r2SCAN+rVV10 gives FrTlMnF₅ (Pmmm, no. 47) (remark: doubtful) a mh* (harmonic average over directions) of 2.620 m₀.

MS-PBEl predicts that C₂₄H₁₆F₄I₂N₂ (P1̄, no. 2) (-1.2% [010] uniaxial strain) (remark: doubtful: the cells may differ in a second way, such as a distortion that only some of them made, so their differences needn't come from the stated change) has a mh* (harmonic average over directions) of 5.466 m₀.

N12 gives Ca₄Sn₃O₁₀ (I4/mmm, no. 139) a mh* (harmonic average over directions) of 1.235 m₀.

TASK gives B₅AlN₄P₂ (R3, no. 146) ((0001) plane strained biaxially by +1%, remaining dimensions unchanged) a mh* (harmonic average over directions) of 0.675 m₀.

PBEsol gives NaLaCo₄O₈ (F4̄3m, no. 216) (remark: doubtful) a mh* (harmonic average over directions) of 8.852 m₀.

rev-vdW-DF2 predicts that CuNCO (P21/m) (-1.5% biaxial strain in the (001) plane) (remark: doubtful: it relaxed to a cell whose proportions differ from the given one's by over 8%) has a mh* (harmonic average over directions) of 1.650 m₀, a ΔE vs. the undeformed cell of 0.288 meV/atom and an average in-plane stress (tensile positive) of -0.334 GPa.

r²SCAN predicts that Ca₃YNP₂ (Immm, no. 71) (uniaxial ε_[001] = +1.5%, ε⊥ = 0) has a mh* (harmonic average over directions) of 0.311 m₀, a ΔE vs. the undeformed cell of 2.055 meV/atom and a uniaxial stress (tension positive) of 2.075 GPa.

r2SCAN+D3(BJ) predicts that C₆H₅BrN₂ (P1̄, no. 2) (at a pressure of 2 GPa) (remark: doubtful) has a mh* (harmonic average over directions) of 6.490 m₀.